Simulation summary

Crystal; System; Functional; Remark; Result
low-quartz SiO2 (0001) surface capped with F at 9.7 atoms per nm²; etch step (*O)2SiF2 + HCl(g) → (*O)SiClF2 + *OH (HCl breaking the Si-O back bond), 1.44 nm² supercell; RPBE//r2SCAN+rVV10; not checked against measurements; "adsorption energy before reaction (negative if bound) 0.09 eV; reaction energy (from the separated reactants to the product) 0.99 eV; reaction energy (from the separated reactants to the product, at the best site found) 0.49 eV"
m-HfO2(-111) surface with mixed hydroxylation, 2.3 bridging and 2.3 terminal OH per nm²; "reaction (O)2Hf(NMe2)2* + H2O → (O)2Hf(NMe2)(OH)* + HNMe2 (co-reactant's ligand exchange; following O-H* + Hf(NMe2)4 → O-Hf(NMe2)3* + HNMe2 and then O-H* + O-Hf(NMe2)3* → (O)2Hf(NMe2)2* + HNMe2; the grafted Hf is bonded to four O of the surface), surface cell area 1.31 nm²"; ωB97M-V//r2SCAN+rVV10; not checked against measurements; "adsorption energy before reaction (negative if bound) -1.53 eV; reaction energy (from the separated reactants to the separated products) -0.48 eV; reaction energy (from the separated reactants to the adsorbed products, before desorption) -1.78 eV; desorption energy of the gaseous product 1.30 eV"
(2×1) Si(100) with one fluorine atom chemisorbed on each atom of the surface dimers; "etch step (*O)2(*SiF)SiF + HF(g) → (*O)(*SiF)SiF2 + *OH (HF breaking the Si-O back bond; O inserted in two of its back bonds), 1.18 nm² supercell"; RPBE//r2SCAN+rVV10; not checked against measurements; "adsorption energy before reaction (negative if bound) 0.09 eV; reaction energy (from the separated reactants to the product) -0.22 eV"
clean Ge(001)-2×1; reaction GeH4(g) → GeH3* + H* (dissociative adsorption) at neighbouring atoms of two dimers in one row (bare Ge and bare Ge), 2.56 nm² cell; r2SCAN+rVV10; not checked against measurements; "adsorption energy before reaction (negative if bound) -0.40 eV; reaction energy (from the separated reactants to the product) -1.46 eV"
hydrogen-terminated AlN(000-1) surface; "reaction Mg(C5H5)2(g) + H* → MgC5H5* + C5H6(g) (exchange with a surface group; the molecule's C atom bonds to the surface group's H atom, and the rest of the molecule stays on the surface) at a surface N atom, 75% H coverage of the top-layer atoms, lateral cell area 1.00 nm²"; ωB97M-V//r2SCAN+rVV10; not checked against measurements; "adsorption energy before reaction (negative if bound) -0.86 eV; reaction energy (from the separated reactants to the separated products) -0.11 eV; reaction energy (from the separated reactants to the adsorbed products, before desorption) 0.22 eV"
H-terminated 4H-SiC(000-1) with bilayer steps; reaction NH2(g) + H* → NH3(g) (abstraction by a radical) at a surface Si atom at a step's edge, surface cell area 2.62 nm²; ωB97M-V//r2SCAN+rVV10 with a CCSD(T) cluster correction; not checked against measurements; "adsorption energy before reaction (negative if bound) -0.17 eV; reaction energy (from the separated reactants to the separated products) -0.84 eV; reaction energy (from the separated reactants to the adsorbed products, before desorption) -1.08 eV; desorption energy of the gaseous product 0.24 eV"
Si(001)-(2×1)-H surface, one Ge atom located just below the surface reaction site; "reaction Si2H6(g) + H* → SiH3* + SiH4(g) (exchange with a surface group; the molecule's Si atom gives one of its own H atoms to the leaving group, and takes the surface's) at a surface Si atom, surface cell area 2.36 nm²"; ωB97M-V//r2SCAN+rVV10 with a CCSD(T) cluster correction; not checked against measurements; "adsorption energy before reaction (negative if bound) -0.47 eV; reaction energy (from the separated reactants to the separated products) -0.34 eV; reaction energy (from the separated reactants to the adsorbed products, before desorption) -0.52 eV; desorption energy of the gaseous product 0.18 eV"
clean GaAs(001) with the β2(2×4) reconstruction; reaction GaCl3(g) → GaCl2* + Cl* (dissociative adsorption) at the two atoms of one dimer (bare As and bare As), for a top dimer in a 2.55 nm² periodic cell; rev-vdW-DF2//r2SCAN+rVV10; not checked against measurements; "adsorption energy before reaction (negative if bound) -1.41 eV; reaction energy (from the separated reactants to the product) -0.70 eV"
SnF4 (001) surface; ligand transfer F* + TiCl4 → Cl* + TiFCl3, which hands Cl to a top Sn atom (originally bonded to 6 F), surface unit cell of 1.65 nm²; RPBE//r2SCAN+rVV10; not checked against measurements; "adsorption energy before reaction (negative if bound) 0.60 eV; reaction energy (from the separated reactants to the separated products) -0.46 eV; reaction energy (from the separated reactants to the adsorbed products, before desorption) 0.02 eV; desorption energy of the gaseous product -0.48 eV"
OH-terminated α-Al2O3(0001) with a bridging-OH coverage of 15.3 per nm²; "reaction O-SiMe3* + Al2Me6 → O-Al2Me5* + SiMe4 (inhibitor's displacement; following O-H* + SiMe3(NMe2) → O-SiMe3* + HNMe2; the grafted Si is bonded to one O of the surface), surface cell area 1.37 nm²"; HSE06-D3(BJ)//r2SCAN+rVV10; not checked against measurements; "adsorption energy before reaction (negative if bound) -0.88 eV; reaction energy (from the separated reactants to the separated products, at the best site found) -1.14 eV"
Cl-covered Si0.75Ge0.25(001)-2×1, strained to the lattice of Si (−1.0%); reaction H(g) + Cl* → HCl(g) (abstraction by a radical) at a surface Si atom, 2.36 nm² cell; HSE06-D3(BJ)//r2SCAN+rVV10 with a CCSD(T) cluster correction; "not checked against measurements; one random arrangement of the alloy"; "adsorption energy before reaction (negative if bound) -0.02 eV; reaction energy (from the separated reactants to the separated products) -0.36 eV; reaction energy (from the separated reactants to the adsorbed products, before desorption) -0.61 eV; desorption energy of the gaseous product 0.25 eV"
HfF4 (100) surface; ligand transfer F* + Hhfac → hfac* + HF, which hands hfac to a top Hf atom (originally bonded to 6 F), surface unit cell of 1.52 nm²; rev-vdW-DF2//r2SCAN+rVV10; not checked against measurements; "adsorption energy before reaction (negative if bound) -1.11 eV; reaction energy (from the separated reactants to the separated products) -0.45 eV; reaction energy (from the separated reactants to the adsorbed products, before desorption) -0.84 eV; desorption energy of the gaseous product 0.39 eV"
clean (10-10) surface of GaN; "reaction Al(CH3)3(g) → Al(CH3)2* + CH3* (dissociative adsorption; Al(CH3)2 goes to the N atom and CH3 to the Ga atom) at two top atoms that surface each other across a trough (bare Ga and bare N), surface cell area 1.32 nm²"; ωB97M-V//r2SCAN+rVV10; not checked against measurements; "adsorption energy before reaction (negative if bound) -2.23 eV; reaction energy (from the separated reactants to the product) -2.51 eV"
β-Si3N4(0001) (NH2: 6.0 nm⁻², NH: 6.0 nm⁻²); "etch step (*N)SnF3 + HCl(g) → *NH + SnClF3(g) (HCl breaking the last Sn-N back bond; once the site has reacted with 2 HF; Sn in place of the reacting Si atom; the site also has a dative bond to *NH; the site also has a dative bond to *NH2), 1.50 nm² supercell"; RPBE//r2SCAN+rVV10; not checked against measurements; "adsorption energy before reaction (negative if bound) -0.23 eV; reaction energy (from the separated reactants to the separated products) -0.71 eV; reaction energy (from the separated reactants to the adsorbed products, before desorption) -1.16 eV; desorption energy of the gaseous product 0.45 eV"
amorphous Ta2O5 with 4.7 OH per nm²; "reaction O-Hf(NEtMe)3* + H2O → O-Hf(NEtMe)2(OH)* + HNEtMe (co-reactant's ligand exchange; following O-H* + Hf(NEtMe)4 → O-Hf(NEtMe)3* + HNEtMe; the grafted Hf is bonded to one O and one OH of the surface), 1.27 nm² cell"; r2SCAN+rVV10; "not checked against measurements; one patch of a glass that a learned potential made"; "adsorption energy before reaction (negative if bound) -0.88 eV; reaction energy (from the separated reactants to the separated products) -0.19 eV; reaction energy (from the separated reactants to the separated products, at the best site found) -0.63 eV; reaction energy (from the separated reactants to the adsorbed products, before desorption) -1.17 eV; desorption energy of the gaseous product 0.98 eV"
bare monoclinic WO3(001); etch step HF(g) → F (on 1 W) + H (on 1 O) (HF splitting its H-F bond, starting over W and O), 1.08 nm² cell; RPBE//r2SCAN+rVV10; not checked against measurements; "adsorption energy before reaction (negative if bound) -0.12 eV; reaction energy (from the separated reactants to the product) 0.33 eV"
bare wurtzite ZnO(10-10); etch step CH3F(g) → CH3 (on 1 O) + F (on 2 Zn) (CH3F breaking its C-F bond), 1.34 nm² cell; HSE06-D3(BJ)//r2SCAN+rVV10; not checked against measurements; "adsorption energy before reaction (negative if bound) -0.52 eV; reaction energy (from the separated reactants to the product) -1.45 eV"
bare Rh(111) surface; reaction MoCl5 → MoCl4* + Cl* (dissociative adsorption), surface cell area 0.99 nm²; RPBE//r2SCAN+rVV10; "not checked against measurements; its electronic state is in doubt; r2SCAN+rVV10's magnetism here may be an artefact"; "adsorption energy before reaction (negative if bound) -2.07 eV; reaction energy (from the separated reactants to the product) -2.25 eV; reaction energy (from the separated reactants to the product, at the best site found) -2.07 eV"